With rVV10, we obtain for PoSZr [Pnma] (uniaxial [100] strain of +1%) an energy relative to the unstrained cell of 0.628 meV/atom and a uniaxial stress, positive in tension of 0.701 GPa.
Calculations on Cu2MgO3 [Pmmn] (applied [001]–[010] shear of +2.25%) with PET-MAD-S 1.6 (machine-learned potential) yield an energy relative to the unstrained cell of 0.616 meV/atom and a shear stress of 0.878 GPa.
With PET-OMat-S (machine-learned potential), we obtain for U2CoS5 [C2/c] (+4.5% biaxial strain in the (001) plane) an energy relative to the unstrained cell of 22.08 meV/atom and a mean in-plane stress, positive in tension of 3.831 GPa.
Calculations on AlLaO6ScY [R3] (-0.8% biaxial strain parallel to (0001)) with DFT-PBEsol yield an energy relative to the unstrained cell of 2.016 meV/atom and a mean in-plane stress, positive in tension of -3.222 GPa.
With SOGGA, we obtain for ordered HgS0.2Se0.2Te0.6 [R3m] (+0.8% biaxial strain parallel to (0001)) an energy relative to the unstrained cell of 0.942 meV/atom and a mean in-plane stress, positive in tension of 0.617 GPa.
Calculations on Cu8Pd [I4/mmm] (ε = +2.4% along [001], all other strain components zero) with DFT-r2SCAN yield an energy relative to the unstrained cell of 3.547 meV/atom and a uniaxial stress, positive in tension of 4.570 GPa.
With DFT (LDA), we obtain for Al2CrFe5 [I4/mmm] (ε = +2.4% along [001], all other strain components zero) an energy relative to the unstrained cell of 5.783 meV/atom and a uniaxial stress, positive in tension of 7.156 GPa.
With PET-OMat-S (machine-learned potential), we obtain for Cl5Cs2Tl [I4mm] (uniaxial [110] strain of -0.75%) an energy relative to the unstrained cell of 0.044 meV/atom and a uniaxial stress, positive in tension of -0.046 GPa.
With MACE-MPA-0 (machine-learned potential), we obtain for Ca4F4STe [Cmmm] (uniaxial [010] strain of -1.2%) an energy relative to the unstrained cell of 0.924 meV/atom and a uniaxial stress, positive in tension of -1.337 GPa.
Calculations on C14H18Au2Cl4N2 [C2/m] ((001) biaxial strain, ε_∥ = +1.5%, ε_⊥ = 0) with r2SCAN+D3(BJ) yield an energy relative to the unstrained cell of 0.483 meV/atom and a mean in-plane stress, positive in tension of 0.446 GPa.
Calculations on ordered Mg0.5Cd0.5Sn2O3 [Pm] (+2% biaxial strain parallel to (001)) with r2SCAN+D3(BJ) yield an energy relative to the unstrained cell of 1.929 meV/atom and a mean in-plane stress, positive in tension of 1.059 GPa.
Calculations on Ac2SiI2 [P-3m1] (+2% biaxial strain in the (0001) plane) with MACE-MPA-0+D3(BJ) (machine-learned potential) yield an energy relative to the unstrained cell of 5.354 meV/atom and a mean in-plane stress, positive in tension of 1.118 GPa.